Computed values

With PBEsol ΔSCF on HSE06+D3(BJ) geometries, we obtain for an O atom (bonded to 3 Hf at 2.02 to 2.21 Å; 2.2 Å from the defect's centre; 4.1 Å into the amorphous HfO2 from the interface) at an O vacancy (charge +2; 3.1 Å into the amorphous HfO2 from the interface) in a stack of single-layer MoS2 with an amorphous HfO2 overlayer (remark: atoms' shifts narrowly missed their lab check; one small model of the interface) a core-level O 1s binding-energy shift (relative to the mean line inside the amorphous HfO2 without the defect) of 0.72 eV, an initial-state part of the O 1s shift (relative to the mean line inside the amorphous HfO2 without the defect) of 0.83 eV and a final-state (screening) part of the O 1s shift (relative to the mean line inside the amorphous HfO2 without the defect) of -0.11 eV.
With r2SCAN ΔSCF on r2SCAN+rVV10 geometries, we obtain for an O atom (bonded to O, and to Hf of the surface; accepting an H bond from N) of intact adsorbed O3 on amino-functionalized (001) facet of monoclinic-phase HfO2, carrying 3.8 NH2 bridges and 3.8 OH bridges per nm² (coverage 0.95 per nm²) (remark: not checked against measurements; the surface is metastable, as it has a lower form; at best metastable, as a reacted form is lower; a bond of the surface opens) a core-level O 1s binding-energy shift (relative to O bonded to O in gaseous O3) of -5.94 eV, an initial-state part of the O 1s shift (relative to O bonded to O in gaseous O3) of -3.56 eV and a final-state (screening) part of the O 1s shift (relative to O bonded to O in gaseous O3) of -2.38 eV.
Calculations on an O atom (neighbours Ga at 1.85 Å (which has 4 O), Ga at 1.91 Å (5 O), Ga at 2.00 Å (5 O)) in amorphous Ga-Zn-O with Ga:Zn = 5:1 (defect-free, quenched sample 4) with HSE06 ΔSCF on r2SCAN geometries (remark: not checked against measurements; a learned potential made the glass) yield a core-level O 1s binding-energy shift (relative to its element's mean in the defect-free film) of -0.23 eV.
With r2SCAN ΔSCF on r2SCAN+rVV10 geometries, we obtain for an O atom (bonded to 3 Ta of the surface) of reacted CO2 (split into CO (on Ta) and O (on Ta)) on clean Ta(110) surface (coverage 0.81 per nm²) (remark: not checked against measurements; other products may be lower) a core-level O 1s binding-energy shift (relative to O bonded to C in gaseous CO2, after adding the adsorbate-free surface's work function) of -6.15 eV, an initial-state part of the O 1s shift (relative to O bonded to C in gaseous CO2, after adding the adsorbate-free surface's work function) of -0.98 eV and a final-state (screening) part of the O 1s shift (relative to O bonded to C in gaseous CO2, after adding the adsorbate-free surface's work function) of -5.17 eV.
With HSE06 ΔSCF on r2SCAN geometries, we obtain for an O atom (neighbours Zn at 2.00 Å (which has 4 O), In at 2.03 Å (5 O), In at 2.23 Å (6 O), In at 2.39 Å (6 O); 2.11 Å from the defect) at an O vacancy (charge +2; the missing O was bonded to 4 In; nearest metals In at 1.8 Å, In at 2.4 Å, In at 2.9 Å, In at 3.0 Å and Zn at 3.2 Å) in amorphous In-Zn-O with In:Zn = 5:1 (remark: not checked against measurements; a learned potential made the glass; without the cell's charged background, about 0.2 eV higher per unit of positive charge) a core-level O 1s binding-energy shift (relative to its element's mean in the defect-free film) of 0.28 eV.
With PBEsol ΔSCF on HSE06 geometries, we obtain for an O atom (bonded to 2 Si at 1.61 Å with an angle of 128°; 2.3 Å from the defect's centre; 0.1 Å into the amorphous SiO2 from the interface) at a regular Si-Si bond with added Cl (charge 0; spin moment 1 μB; 1.0 Å into the Si from the interface) in a stack of Si(001)–SiO2 interface model 2 (remark: atoms' shifts narrowly missed their lab check; one small model of the interface; the mean of any spin-split line; the named bond stays whole, and another breaks) a core-level O 1s binding-energy shift (relative to the same atom without the defect) of 0.16 eV.
With LAK ΔSCF on r2SCAN geometries, we obtain for an O atom (neighbours Ga at 1.92 Å (which has 4 O), Ga at 1.95 Å (4 O), Ga at 2.03 Å (5 O), In at 2.59 Å (6 O); 3.77 Å from the defect) at interstitial H (charge -1; as H on metal; nearest metals Ga at 1.5 Å, In at 2.7 Å, Ga at 2.8 Å, Ga at 3.5 Å and Ga at 3.6 Å) in amorphous In-Ga oxide (In:Ga = 1:2) (remark: not checked against measurements; a learned potential made the glass; usually not the lowest form at this charge; includes a lasting rearrangement of the glass; without the cell's charged background, about 0.2 eV higher per unit of positive charge) a core-level O 1s binding-energy shift (relative to its element's mean in the defect-free film) of 0.80 eV.
Calculations on an O atom (in H2O, which has no bond to the surface; bonded to 2 H; accepting an H bond from N, donating an H bond to O) of reacted H2O2 (split into O (on Ti) and H2O (with no bond to the surface)) on fully NH-covered TiN(111), with NH on the N sites that continue the bulk lattice (coverage 1.08 per nm²) with r2SCAN ΔSCF on r2SCAN+rVV10 geometries (remark: not checked against measurements; an idealized termination; other products may be lower; a charge-transfer final state, so the main line may lie higher) yield a core-level O 1s binding-energy shift (relative to O bonded to H and O in gaseous H2O2, after adding the adsorbate-free surface's work function) of -5.25 eV and a final-state (screening) part of the O 1s shift (relative to O bonded to H and O in gaseous H2O2, after adding the adsorbate-free surface's work function) of -1.96 eV.
Calculations on an O atom (bonded to 1 Si at 1.60 Å and 1 Hf at 2.00 Å with an angle of 127°; 2.9 Å from the defect's centre; 1.2 Å into the amorphous SiO2 from the interface) at an O vacancy with added N (charge -1; 0.8 Å into the orthorhombic Hf0.5Zr0.5O2 from the interface) in a stack of orthorhombic Hf0.5Zr0.5O2(100) on amorphous SiO2 with HSE06 ΔSCF (remark: atoms' shifts narrowly missed their lab check; one small model of the interface; the alloy is an ordered stand-in; includes this model's interface dipole) yield a core-level O 1s binding-energy shift (relative to the mean line inside the orthorhombic Hf0.5Zr0.5O2 without the defect) of -0.26 eV.
Calculations on an O atom (bonded to 3 Si at 1.76 to 1.79 Å; 4.5 Å from the defect's centre; 5.4 Å into the amorphous SiO2 from the interface at the Si face (0001) of 4H-SiC) at an O vacancy (charge +2; 2.3 Å into the amorphous SiO2 from the interface at the C face (000-1) of 4H-SiC) in a stack of nitrided SiO2 film on the polar 4H-SiC surfaces with r2SCAN ΔSCF on HSE06 geometries (remark: atoms' shifts narrowly missed their lab check; one small model of the interface; not converged with the cell's size) yield a core-level O 1s binding-energy shift (relative to the same atom without the defect) of 3.53 eV.
Calculations on an O atom (neighbours Ga at 1.82 Å (which has 4 O), Zn at 2.08 Å (4 O), Zn at 2.09 Å (4 O), In at 2.26 Å (4 O); 2.1 Å from the defect) at an O vacancy (charge 0; the missing O was bonded to 1 In and 2 Ga; nearest metals In at 1.6 Å, Ga at 1.7 Å, Ga at 2.2 Å, Zn at 3.4 Å and Zn at 3.5 Å) in amorphous mixed oxide of indium, gallium and zinc in the atomic proportions 2:1:1 with r2SCAN ΔSCF (remark: not checked against measurements; a learned potential made the glass) yield a core-level O 1s binding-energy shift (relative to its element's mean in the defect-free film) of 0.29 eV.
Calculations on an O atom (neighbours In at 2.03 Å (which has 5 O), In at 2.12 Å (5 O), In at 2.17 Å (5 O); 2.7 Å from the defect) at an O vacancy (charge 0; the missing O was bonded to 3 In; nearest metals In at 1.7 Å, In at 2.1 Å, In at 2.5 Å, In at 3.1 Å and In at 3.1 Å) in amorphous In-Ga-Zn oxide (In:Ga:Zn = 4:1:1) with HSE06 ΔSCF on r2SCAN geometries (remark: not checked against measurements; a learned potential made the glass; it may ionize in a larger cell) yield a core-level O 1s binding-energy shift (relative to its element's mean in the defect-free film) of -0.49 eV.
With PBEsol ΔSCF on r2SCAN+rVV10 geometries, we obtain for a surface O atom (bonded to H and 2 La, and to Ti of the adsorbate; 0.1 Å above the adsorbate-free surface's top heavy atom) beside the adsorbed product of the step O-Ti(NMe2)3* + H2O → O-Ti(NMe2)2(OH)* + HNMe2 (earlier: Ti(NMe2)4 binds at O-H and loses NMe2 as HNMe2) on hydroxylated h-La2O3(0001) with 10.0 OH nm⁻² (coverage 0.83 per nm²) (remark: its lab check passed, but had no case like this; one of several forms of this termination; the surface is metastable, as it has a lower form; the substrate's O line converged slowly; the product may have lower forms; a little less sure, as it converged slowly) a core-level O 1s binding-energy shift (relative to the substrate's own line) of 2.32 eV.
Calculations on an O atom (neighbours Ga at 1.78 Å (which has 4 O), Zn at 1.89 Å (4 O), Zn at 1.94 Å (4 O); H at 2.30 Å; 2.3 Å from the defect) at interstitial H (charge -1; as H on metal; nearest metals Zn at 1.6 Å, Zn at 1.8 Å, Zn at 2.6 Å, Ga at 2.9 Å and Ga at 3.4 Å) in amorphous mixed oxide of indium, gallium and zinc in the atomic proportions 1:3:6 with HSE06 ΔSCF on r2SCAN geometries (remark: not checked against measurements; a learned potential made the glass; usually not the lowest form at this charge; includes a lasting rearrangement of the glass; without the cell's charged background, about 0.2 eV higher per unit of positive charge) yield a core-level O 1s binding-energy shift (relative to its element's mean in the defect-free film) of -0.62 eV.
With LAK ΔSCF on r2SCAN geometries, we obtain for an O atom (of a hydroxyl; neighbours Ga at 1.94 Å (which has 5 O), In at 2.26 Å (4 O), In at 2.50 Å (6 O); H at 0.983 Å; 0.98 Å from the defect) at interstitial H (charge -1; as a hydroxyl; nearest metals Ga at 2.5 Å, In at 2.7 Å, In at 2.8 Å, In at 3.0 Å and In at 3.1 Å) in amorphous In-Ga-O with In:Ga = 2:1 (remark: a learned potential made the glass; it may ionize in a larger cell; metals trap two of the electrons, and in HSE06 such forms are almost never as stable as charge +1; includes a lasting rearrangement of the glass; without the cell's charged background, about 0.2 eV higher per unit of positive charge) a core-level O 1s binding-energy shift (relative to its element's mean in the defect-free film) of 0.88 eV.
With HSE06 ΔSCF on r2SCAN geometries, we obtain for an O atom (neighbours Zn at 1.98 Å (which has 5 O), In at 2.13 Å (6 O), In at 2.20 Å (4 O), In at 2.23 Å (6 O); 3.9 Å from the defect) at an O vacancy holding one H (charge -1; as H on metal; the missing O was bonded to 4 In; nearest metals In at 1.8 Å, In at 1.9 Å, In at 2.1 Å, In at 2.8 Å and Ga at 3.7 Å) in amorphous mixed oxide of indium, gallium and zinc in the atomic proportions 5:1:3 (remark: not checked against measurements; a learned potential made the glass; it may ionize in a larger cell; metals trap two of the electrons, and in HSE06 such forms are almost never as stable as charge +1; without the cell's charged background, about 0.2 eV higher per unit of positive charge) a core-level O 1s binding-energy shift (relative to its element's mean in the defect-free film) of -0.38 eV.
Calculations on an O atom (neighbours Zn at 2.02 Å (which has 3 O), In at 2.16 Å (5 O), In at 2.20 Å (6 O), In at 2.24 Å (6 O); 3.2 Å from the defect) at interstitial H (charge -1; as H on metal; nearest metals Zn at 1.6 Å, Zn at 1.7 Å, In at 2.9 Å, In at 3.3 Å and Zn at 3.6 Å) in amorphous In-Zn oxide (In:Zn = 2:1) with r2SCAN ΔSCF (remark: not checked against measurements; a learned potential made the glass; usually not the lowest form at this charge; includes a lasting rearrangement of the glass; without the cell's charged background, about 0.2 eV higher per unit of positive charge) yield a core-level O 1s binding-energy shift (relative to its element's mean in the defect-free film) of 0.28 eV.
Calculations on an O atom (bonded to 3 Ti at 2.06 to 2.54 Å and 2 Hf at 2.17 to 2.27 Å; 2.6 Å from the defect's centre; 1.5 Å outside the electrode's outer plane that the polarization points away from) at interstitial H (1.8 Å into the orthorhombic Hf0.5Zr0.5O2 from the electrode's outer plane that the polarization points away from) in a stack of orthorhombic Hf0.5Zr0.5O2 between TiN(111) electrodes with PBEsol ΔSCF on r2SCAN geometries (remark: atoms' shifts narrowly missed their lab check; one small model of the interface; the stack's own moments are left out) yield a core-level O 1s binding-energy shift (relative to the same atom without the defect) of -0.18 eV, an initial-state part of the O 1s shift (relative to the same atom without the defect) of -0.16 eV and a final-state (screening) part of the O 1s shift (relative to the same atom without the defect) of -0.02 eV.
Calculations on an O atom (in C4FeO4; bonded to C; O-C 1.15 Å; one of 2 alike) of the adsorbed product of the step Fe(CO)5 → Fe(CO)4* + CO on α-cristobalite SiO2(101) surface with 4.9 single silanol groups per nm² (coverage 0.61 per nm²) with PBEsol ΔSCF on r2SCAN+rVV10 geometries (remark: not checked against measurements; the product may have lower forms; less sure, as electrons probably drifted into a level that the hole pulls down) yield a core-level O 1s binding-energy shift (relative to O bonded to C in gaseous Fe(CO)5, a mean over 5 such atoms) of -1.50 eV.
Calculations on an O atom (in CO; bonded to C; one of 2 alike) of the adsorbed product of the step Co(C5H5)(CO)* → Co(C5H5)* + CO* (earlier: CoCp(CO)2 dissociates at its bond to CO) on bare Co(0001) (coverage 1.19 per nm²) with r2SCAN ΔSCF on r2SCAN+rVV10 geometries (remark: not checked against measurements; the product may have lower forms) yield a core-level O 1s binding-energy shift (relative to O bonded to C in gaseous CoCp(CO)2, after adding the adsorbate-free surface's work function) of -1.99 eV, an initial-state part of the O 1s shift (relative to O bonded to C in gaseous CoCp(CO)2, after adding the adsorbate-free surface's work function) of 0.58 eV and a final-state (screening) part of the O 1s shift (relative to O bonded to C in gaseous CoCp(CO)2, after adding the adsorbate-free surface's work function) of -2.57 eV.
With LAK ΔSCF on r2SCAN geometries, we obtain for an O atom (neighbours Ga at 1.92 Å (which has 4 O), Ga at 1.98 Å (3 O), Ga at 2.03 Å (5 O), Zn at 2.18 Å (4 O); 2.8 Å from the defect) at interstitial H (charge -1; as H on metal; nearest metals Ga at 1.5 Å, Ga at 3.3 Å, Zn at 3.3 Å, Ga at 3.3 Å and Ga at 3.4 Å) in amorphous Ga-Zn-O with Ga:Zn = 2:1 (remark: not checked against measurements; a learned potential made the glass; usually not the lowest form at this charge; includes a lasting rearrangement of the glass; without the cell's charged background, about 0.2 eV higher per unit of positive charge) a core-level O 1s binding-energy shift (relative to its element's mean in the defect-free film) of 0.73 eV.
Calculations on an O atom (of a hydroxyl; neighbours Ga at 2.12 Å (which has 4 O), In at 2.15 Å (6 O), In at 2.24 Å (6 O); H at 0.978 Å; 0.98 Å from the defect) at an O vacancy holding two H (charge +2; as one H on metal and a hydroxyl; the missing O was bonded to 2 In and 2 Ga; nearest metals Ga at 2.0 Å, In at 2.3 Å, Ga at 2.3 Å, In at 3.0 Å and In at 3.3 Å) in amorphous In-Ga-O with In:Ga = 1:1 with r2SCAN ΔSCF (remark: a learned potential made the glass; without the cell's charged background, about 0.2 eV higher per unit of positive charge) yield a core-level O 1s binding-energy shift (relative to its element's mean in the defect-free film) of 1.22 eV.
Calculations on an O atom (bonded to 4 Al at 1.75 to 2.22 Å; 3.0 Å from the defect's centre; 2.2 Å into the amorphous Al2O3 from the interface) at an O vacancy (charge +2; 3.0 Å into the amorphous Al2O3 from the interface) in a stack of amorphous ZrO2 film on amorphous Al2O3 with PBEsol ΔSCF on HSE06 geometries (remark: atoms' shifts narrowly missed their lab check; one small model of the interface; includes a wider rearrangement of the stack) yield a core-level O 1s binding-energy shift (relative to the same atom without the defect) of 0.85 eV, an initial-state part of the O 1s shift (relative to the same atom without the defect) of 0.92 eV and a final-state (screening) part of the O 1s shift (relative to the same atom without the defect) of -0.07 eV.
Calculations on an O atom (neighbours Zn at 1.91 Å (which has 4 O), In at 2.12 Å (5 O), In at 2.13 Å (6 O), In at 2.52 Å (4 O); 3.52 Å from the defect) at an O vacancy holding one H (charge -1; as H on metal; the missing O was bonded to 3 In; nearest metals In at 2.1 Å, In at 2.2 Å, In at 2.3 Å, Zn at 3.1 Å and Zn at 3.2 Å) in amorphous In-Zn-O with In:Zn = 1:1 with r2SCAN ΔSCF (remark: not checked against measurements; a learned potential made the glass; it may ionize in a larger cell; metals trap two of the electrons, and in HSE06 such forms are almost never as stable as charge +1; without the cell's charged background, about 0.2 eV higher per unit of positive charge) yield a core-level O 1s binding-energy shift (relative to its element's mean in the defect-free film) of -0.33 eV.
Calculations on an O atom (neighbours In at 2.09 Å (which has 5 O), In at 2.16 Å (6 O), In at 2.21 Å (5 O); 2.58 Å from the defect) at interstitial H (charge -1; as H on metal; nearest metals In at 1.7 Å, In at 2.0 Å, In at 3.0 Å, In at 3.3 Å and In at 3.4 Å) in amorphous In-Ga-O with In:Ga = 3:1 with HSE06 ΔSCF on r2SCAN geometries (remark: not checked against measurements; a learned potential made the glass; usually not the lowest form at this charge; without the cell's charged background, about 0.2 eV higher per unit of positive charge) yield a core-level O 1s binding-energy shift (relative to its element's mean in the defect-free film) of -0.24 eV.
With CCSD(T) with a fixed core hole on r2SCAN+rVV10 geometries, we obtain for an O atom (bonded to O; one of 2 alike) of gaseous ozone (O3) (isolated molecule) (remark: less sure, as its T1 diagnostic is high) a core-level O 1s binding-energy shift (relative to O bonded to 2 H in gaseous H2O) of 1.82 eV.
Calculations on an O atom (bonded to 1 H at 0.98 Å, 1 Ga at 1.96 Å, 1 Zn at 1.97 Å and 1 In at 2.26 Å; bonded to the added H; 4.9 Å into the amorphous InGaZnO4 from the interface) at an O vacancy with added 2 H (charge +4; 5.5 Å into the amorphous InGaZnO4 from the interface) in a stack of amorphous HfO2 on amorphous InGaZnO4 with PBEsol ΔSCF on HSE06 geometries (remark: atoms' shifts narrowly missed their lab check; one small model of the interface; includes a wider rearrangement of the stack; atoms move off their sites; the passivant doesn't stay bonded at the defect) yield a core-level O 1s binding-energy shift (relative to the mean line inside the amorphous InGaZnO4 without the defect) of 1.73 eV, an initial-state part of the O 1s shift (relative to the mean line inside the amorphous InGaZnO4 without the defect) of 1.05 eV and a final-state (screening) part of the O 1s shift (relative to the mean line inside the amorphous InGaZnO4 without the defect) of 0.68 eV.
Calculations on an O atom (neighbours Ga at 1.85 Å (which has 4 O), Zn at 2.06 Å (3 O), In at 2.12 Å (5 O), Zn at 2.16 Å (4 O); 2.47 Å from the defect) at an O vacancy (charge 0; the missing O was bonded to 1 Ga and 2 Zn; nearest metals Ga at 1.4 Å, Zn at 1.5 Å, Zn at 2.1 Å, Zn at 3.1 Å and In at 3.5 Å) in amorphous mixed oxide of indium, gallium and zinc in the atomic proportions 2:1:3 with HSE06 ΔSCF on r2SCAN geometries (remark: not checked against measurements; a learned potential made the glass) yield a core-level O 1s binding-energy shift (relative to its element's mean in the defect-free film) of 0.20 eV.
Calculations on an O atom (neighbours Ga at 1.86 Å (which has 4 O), Ga at 1.86 Å (5 O), Zn at 2.21 Å (4 O), Zn at 2.27 Å (5 O); 2.61 Å from the defect) at an O vacancy (charge +2; the missing O was bonded to 2 Ga and 1 Zn; nearest metals Zn at 1.5 Å, Ga at 2.1 Å, Ga at 2.9 Å, Zn at 3.1 Å and Ga at 3.3 Å) in amorphous Ga-Zn-O with Ga:Zn = 1:1 with r2SCAN ΔSCF (remark: not checked against measurements; a learned potential made the glass; includes a lasting rearrangement of the glass; without the cell's charged background, about 0.2 eV higher per unit of positive charge) yield a core-level O 1s binding-energy shift (relative to its element's mean in the defect-free film) of 0.15 eV.
Calculations on an O atom (neighbours Ga at 1.85 Å (which has 4 O), Zn at 1.94 Å (4 O), In at 2.13 Å (3 O); 2.68 Å from the defect) at an O vacancy holding one H (charge -1; as H on metal; the missing O was bonded to 1 In and 2 Zn; nearest metals Zn at 1.6 Å, Zn at 1.8 Å, In at 1.8 Å, Zn at 2.8 Å and In at 2.9 Å) in amorphous In-Ga-Zn oxide (In:Ga:Zn = 1:1:4) with LAK ΔSCF on r2SCAN geometries (remark: not checked against measurements; a learned potential made the glass; metals trap two of the electrons, and in HSE06 such forms are almost never as stable as charge +1; without the cell's charged background, about 0.2 eV higher per unit of positive charge) yield a core-level O 1s binding-energy shift (relative to its element's mean in the defect-free film) of -0.37 eV.
With HSE06 ΔSCF on r2SCAN+rVV10 geometries, we obtain for an O atom (bonded to H and C, and to Zr of the surface; donating an H bond to O) of intact adsorbed BuOH on hydroxylated monoclinic ZrO2(-111) surface (4.5 bridging OH/nm²) (coverage 0.75 per nm²) (remark: not checked against measurements; a bond of the surface opens) a core-level O 1s binding-energy shift (relative to O bonded to H and C in gaseous BuOH) of -1.51 eV.
Calculations on an O atom (neighbours Zn at 1.99 Å (which has 5 O), Zn at 2.00 Å (4 O), Zn at 2.01 Å (4 O), Zn at 2.03 Å (4 O)) in amorphous In-Zn-O with In:Zn = 1:5 (defect-free, quenched sample 3) with r2SCAN ΔSCF (remark: not checked against measurements; a learned potential made the glass) yield a core-level O 1s binding-energy shift (relative to its element's mean in the defect-free film) of 0.15 eV.